Simulation summary

[transition-state theory on r²SCAN+rVV10] amorphous SiO2 with 4.1 OH per nm², reaction O-H* + MoCp2H2 → O-MoH(C5H5)2* + H2 (MoCp2H2 = bis(cyclopentadienyl)dihydridomolybdenum) at a full inhibitor layer of bis(dimethylamino)dimethylsilane (bound by SiMe2(NMe2)2 + H* → SiC4H12N* + C2H7N; 2.1 per nm²), less one molecule per cell,, 1.45 nm² cell, gas at 10 Pa (remark: not checked against measurements; one patch of a glass that a learned potential made; the reference layer relaxed to a lower form; the slab has a lower form; with estimated vibrations): log10 of the prefactor of desorption of the gaseous product in s⁻¹ (250 °C) = 12.3, log10 of the rate constant of desorption of the gaseous product in s⁻¹ (250 °C) = 12.4